NaRhH3 [Pm-3m] by r²SCAN => ρ 4.97 g/cc, E_hull (compound itself excluded from the hull) -52 meV atom⁻¹, cohesion energy 3.04 eV/atom, D(EF) 0.13 per eV per atom
Mg3PdAl5 [P-62m] by r²SCAN => ρ 3.26 g/cc, E_hull (compound itself excluded from the hull) 60 meV atom⁻¹, cohesion energy 3.24 eV/atom, D(EF) 0.24 per eV per atom
SiCH2Br2 [Ima2] by r2SCAN+rVV10 => ρ 2.99 g/cc, cohesion energy 3.88 eV/atom
Rb2MoSe4 [Pnma] by r2SCAN+rVV10 => ρ 4.23 g/cc, E_hull (compound itself excluded from the hull) -20 meV atom⁻¹, cohesion energy 3.62 eV/atom
Zr2SI2 [P-3m1] by GGA-PBE => ρ 5.34 g/cc, E_hull (compound itself excluded from the hull) 54 meV atom⁻¹, cohesion energy 4.77 eV/atom, D(EF) 0.45 per eV per atom
anti-CdI2-type dititanium oxide [P-3m1] by r²SCAN => ρ 5.09 g/cc, E_hull (compound itself excluded from the hull) 6 meV atom⁻¹, D(EF) 0.32 per eV per atom [experiment: density = 5 g/cm³ (hexagonal, X-ray density)]
La7Th8Al5 [P4/m] by r²SCAN => ρ 8.28 g/cc, E_hull (compound itself excluded from the hull) 98 meV atom⁻¹, cohesion energy 4.79 eV/atom, D(EF) 1.11 per eV per atom
L10 PtHg by r²SCAN => ρ 18.67 g/cc, E_hull (compound itself excluded from the hull) 84 meV atom⁻¹, cohesion energy 3.08 eV/atom, D(EF) 0.24 per eV per atom